Calculated properties

MACE-MPA-0 (machine-learned potential) predicts that Pt3Ag2 (space group I4/mmm) has a K_0 of 157 GPa.
PBEsol gives the neutral Mg(La) defect in MgLa2YO (space group P4/mmm) (30-atom simulation cell) a density of states within about 0.4 eV of the Fermi energy of 0.823 states/eV per atom.
LDA predicts that TiPdGe(11-20) (space group P6_3mc) (8.4 Å slab) has a calculated E_gap of 0.00 eV.
PBEsol gives Ag2SnTe3(010) (space group Fdd2) (6.8 Å slab) a workfunction of 4.98 eV.
r2SCAN+rVV10 predicts that a neutral vanadium-on-cobalt antisite defect in VCo2Ga3 (space group P4/mmm) (24-atom supercell, elemental reference states) (remark: doubtful) has a defect formation energy of 0.22 eV.
LDA gives Sc3Ni2Ga(110) (space group P4/mmm) (4.5 Å slab) a calculated E_gap of 0.00 eV.
r²SCAN gives CaLa3Pt2Si2 (space group Pm) a density of states within about 0.4 eV of the Fermi energy of 0.682 states/eV per atom, an isotropic shear modulus μ (Hill approximation) of 22.15 GPa, a polycrystalline Young's modulus (Hill) of 60.28 GPa, a highest Γ-point phonon frequency of the simulation cell of 303.4 1/cm, an energy relative to the composition-weighted average of Ca2PtSi and La2PtSi in their P21/m forms of -1.532 meV/atom and a ν (Hill average) of 0.361.
LDA predicts that the P(S) defect (site 4 of 8) in CdZnS2 (space group Pm) (1/16 substitution) (remark: doubtful: the moment doesn't fit the electron count, so bands are partly filled on this k-mesh) has a net μ_spin per cell of 0.556 μ_B and a max. atomic spin moment m_s of 0.254 μ_B.